[r2SCAN] wurtzite InN (space group P63mc), (20-21) surface: γ_surf = 1.76 J/m^2
[r²SCAN+rVV10] GeZr3 (space group No. 86), (111) face: γ_surf = 2.08 J/m^2
[r²SCAN+U+rVV10] Cs4Cu3F10 (space group No. 12), (11-1) face: γ_surf = 0.41 J/m^2
[r²SCAN+U+rVV10] rock-salt calcia (space group No. 225), (100) face: γ_surf = 0.94 J/m^2 [lab value: CaO (Fm-3m): mean surface energy = 1.31 J/m² (296 K, total surface energy, heat of solution)]
[r2SCAN] S4Sc2Zn thiospinel, (100) face (remark: may be polar): γ_surf = 0.80 J/m^2
[r2SCAN] GeHfRh (space group No. 62), (013) face: γ_surf = 1.91 J/m^2
[r2SCAN] Ca2Mg7 (space group No. 166), (0001) face: γ_surf = 0.64 J/m^2
[r2SCAN] ordered In0.25Al0.75As (space group No. 215), (331) face (remark: may be polar): γ_surf = 0.95 J/m^2
[PBEsol] CaNbO3 (space group No. 62), (001) face: γ_surf = 1.29 J/m^2
[r2SCAN] Ca2GaO6Sb (space group No. 148), (11-20) face: γ_surf = 1.37 J/m^2
[r2SCAN] Cr3Si3V2 (space group No. 72), (130) face: γ_surf = 2.31 J/m^2
[r²SCAN+rVV10] MgZrO3 (space group R3c), (01-12) surface (remark: may be polar): γ_surf = 2.09 J/m^2
[r2SCAN] Mg2CdWO6 (space group P21), (10-1) surface: γ_surf = 1.09 J/m^2
[r²SCAN+rVV10] In2PbS4 (space group No. 62), (302) face: γ_surf = 0.61 J/m^2
[r2SCAN] ordered Sr0.5Ca0.5P (space group No. 189), (11-20) face: γ_surf = 0.78 J/m^2
[r2SCAN] AgSnY (space group No. 189), (20-21) face: γ_surf = 1.10 J/m^2